Simulation summary

beta-Si3N4 [P63/m], Ir on Si's site, net spin 2 μB at charge -1 and 1 μB at charge -2; HISS (remark: the spin is unsure); mass-weighted displacement ΔQ between the charge states (-1/-2): 3.36 amu^½ Å; largest displacement of an atom between the charge states (-1/-2): 0.30 Å
wurtzite ZnO [P6₃mc], nitrogen dopant on an oxygen site (N_O), total magnetic moment 1 μB for q = 0 and 0 μB for q = -1; HISS (remark: this level is far from its measurements); mass-weighted displacement ΔQ between the charge states (0/-1): 2.29 amu^½ Å; largest displacement of an atom between the charge states (0/-1): 0.18 Å
near-interface V_O, SiO₂ on the polar faces of GaN, 2.5 Å deep in a-SiO₂ on Ga-face GaN (0001), interface 1, 2 Si neighbours; HSE06 (remark: one site in one model; a metastable level; a lower state of another sort isn't counted; the defect moves or rebonds away from this site; a charge may be bound only by the small cell; this method missed its lab check; includes rebonding); mass-weighted displacement ΔQ between the charge states (+2/+1): 8.0 amu^½ Å
diamond cubic Si [Fd-3m], Pt on Si's site next to interstitial Na, net spin 0 μB at charge +1 and 1 μB at charge 0; HSE06 (remark: the spin is unsure); mass-weighted displacement ΔQ between the charge states (+1/0): 2.28 amu^½ Å; largest displacement of an atom between the charge states (+1/0): 0.15 Å
monoclinic HfO₂ [P2₁/c], palladium dopant on a hafnium site (Pd_Hf), total magnetic moment 1 μB for q = -3 and 0 μB for q = -4; HISS (remark: it has rearranged away from the named sites); mass-weighted displacement ΔQ between the charge states (-3/-4): 12.74 amu^½ Å; largest displacement of an atom between the charge states (-3/-4): 1.08 Å
alpha-quartz SiO₂, arsenic–hydrogen defect pair (As_Si–Hᵢ), total magnetic moment 1 μB for q = -1 and 0 μB for q = -2, metastable configuration at q = -2; HSE06 (remark: it has rearranged away from the named sites; one charge is never the lowest (negative U); the pair isn't bound at some charges); mass-weighted displacement ΔQ between the charge states (-1/-2): 7.12 amu^½ Å; largest displacement of an atom between the charge states (-1/-2): 0.62 Å
HfZrO₄ [Pc], copper dopant on a hafnium site (Cu_Hf), total magnetic moment 1 μB for q = -2 and 0 μB for q = -3; r²SCAN; mass-weighted displacement ΔQ between the charge states (-2/-3): 5.51 amu^½ Å; largest displacement of an atom between the charge states (-2/-3): 0.63 Å
HfSiO4 [I41/amd], vacancy of Si, net spin 2 μB at charge -2 and 1 μB at charge -3; r²SCAN (remark: one charge is never the lowest (negative U); the spin is unsure); mass-weighted displacement ΔQ between the charge states (-2/-3): 4.29 amu^½ Å; largest displacement of an atom between the charge states (-2/-3): 0.25 Å
zincblende GaAs, ruthenium dopant on a gallium site (Ru_Ga), total magnetic moment 0 μB for q = +1 and 1 μB for q = 0; HISS; mass-weighted displacement ΔQ between the charge states (+1/0): 2.60 amu^½ Å; largest displacement of an atom between the charge states (+1/0): 0.14 Å
β-Ga₂O₃ [C2/m], platinum dopant on a gallium site (Pt_Ga), Ga site in a shell of 6 O, mean radius 2.00 Å, charge states +1 and 0 with net moments of 0 μB and 1 μB respectively; HSE06; mass-weighted displacement ΔQ between the charge states (+1/0): 2.27 amu^½ Å; largest displacement of an atom between the charge states (+1/0): 0.28 Å
zincblende InP, missing phosphorus atom (v_P), total magnetic moment 1 μB for q = 0 and 0 μB for q = -1; HSE06 (remark: one charge is never the lowest (negative U)); mass-weighted displacement ΔQ between the charge states (0/-1): 5.88 amu^½ Å; largest displacement of an atom between the charge states (0/-1): 0.24 Å
4H-SiC [P63mc], Pt on Si's site, on the hexagonal site of Si, net spin 1 μB at charge +1 and 2 μB at charge 0; HSE06 (remark: the spin is unsure); mass-weighted displacement ΔQ between the charge states (+1/0): 0.82 amu^½ Å; largest displacement of an atom between the charge states (+1/0): 0.08 Å
Ge monovacancy in the vicinity of the Si₀.₇₅Ge₀.₂₅(001)/SiO₂ interface with Si₀.₇₅Ge₀.₂₅ epitaxially strained to Si, 2.1 Å deep in Si₀.₇₅Ge₀.₂₅ from interface 1, site coordinated by 1 Ge and 3 Si; HSE06 (remark: one site in one model; the defect moves or rebonds away from this site; includes a wider rearrangement of the stack; this method missed its lab check; includes rebonding); mass-weighted displacement ΔQ between the charge states (0/-2): 11.8 amu^½ Å
wurtzite AlN, yttrium–vacancy defect pair (Y_Al–v_Al), total magnetic moment 1 μB for q = -2 and 0 μB for q = -3, metastable configuration at q = -2; DD-r²SCAN; mass-weighted displacement ΔQ between the charge states (-2/-3): 2.19 amu^½ Å; largest displacement of an atom between the charge states (-2/-3): 0.30 Å
wurtzite GaN [P63mc], K on Ga's site, net spin 1 μB at charge +1 and 2 μB at charge 0; DD-r²SCAN (remark: the spin is unsure; may be a broken-symmetry spin state); mass-weighted displacement ΔQ between the charge states (+1/0): 2.05 amu^½ Å; largest displacement of an atom between the charge states (+1/0): 0.15 Å
InGaZnO₄ [P2/m], antimony dopant on a gallium site (Sb_Ga), cation-ordered structure, total magnetic moment 0 μB for q = +2 and 1 μB for q = +1; r²SCAN (remark: one charge is never the lowest (negative U)); mass-weighted displacement ΔQ between the charge states (+2/+1): 3.17 amu^½ Å; largest displacement of an atom between the charge states (+2/+1): 0.20 Å
zincblende SiGe [F4̄3m], vacancy–fluorine defect pair (v_Ge–Fᵢ), ordered compound, not a random alloy, M_tot(q = -1) = 2 μB, M_tot(q = -2) = 1 μB; HSE06 (remark: the spin is unsure); mass-weighted displacement ΔQ between the charge states (-1/-2): 2.83 amu^½ Å; largest displacement of an atom between the charge states (-1/-2): 0.16 Å
alpha-Al2O3 [R-3c], interstitial Co, net spin 0 μB at charge -1 and 1 μB at charge -2; HISS; mass-weighted displacement ΔQ between the charge states (-1/-2): 7.72 amu^½ Å; largest displacement of an atom between the charge states (-1/-2): 0.84 Å
near-interface oxygen vacancy in a-SiO₂/a-InGaZnO₄, distance to interface 1 = 4.1 Å, in a-SiO₂, Si coordination number 2; HSE06 (remark: one site in one model; one charge is only metastable; not converged with the cell's size; this method missed its lab check; includes rebonding); mass-weighted displacement ΔQ between the charge states (+1/0): 13.4 amu^½ Å
diamond-cubic Ge [Fd3̄m], vacancy–hydrogen defect pair (v_Ge–Hᵢ), total magnetic moment 1 μB for q = 0 and 0 μB for q = -1; HISS (remark: the spin is unsure); mass-weighted displacement ΔQ between the charge states (0/-1): 3.47 amu^½ Å; largest displacement of an atom between the charge states (0/-1): 0.31 Å
interstitial H near the interface of Al2O3 on As-terminated In0.5Ga0.5As(001), 1.2 Å into the In0.5Ga0.5As from interface 2, the lower As-terminated (001) face of In0.5Ga0.5As against Al2O3, bonded to 1 As at charge +1, bonded to 1 As at charge -1; HSE06 (remark: one site in one model; one charge is only metastable; this method missed its lab check; includes rebonding); mass-weighted displacement ΔQ between the charge states (+1/0): 13.9 amu^½ Å
interstitial H atom close to the interface between Al₂O₃ and 4H-SiC(0001), 5.2 Å into the 4H-SiC from interface 1, the Si face, (0001), of 4H-SiC against Al2O3, bonded to 1 C + 1 Si at charge +1, bonded to 4 Si at charge -1; HSE06 (remark: one site in one model; this method missed its lab check; includes rebonding); mass-weighted displacement ΔQ between the charge states (+1/-1): 2.9 amu^½ Å
O vacancy near the interface of HfO₂/SiO₂ on the (001) surface of Si, 2.7 Å into the amorphous SiO2 from interface 2, the first interface of SiO2 with HfO2, at a site bonded to 2 Si; HSE06 (remark: one site in one model; one charge is only metastable; not converged with the cell's size; this method missed its lab check; includes rebonding); mass-weighted displacement ΔQ between the charge states (+2/0): 15.8 amu^½ Å